Simulation summary

Within r2SCAN ΔSCF, a Ga atom (neighbours O at 1.82, 1.85, 1.85 and 1.88 Å; nearest metal Zn at 2.85 Å) in a-InGaZnO<sub>4</sub> (cooling rate 3 K/ps) (sample 5, generated by quenching, no defect introduced) (remark: not checked against measurements; a learned potential made the glass) is found to have a Ga 2p XPS binding energy shift vs. the mean over Ga atoms in the defect-free film of -0.02 eV.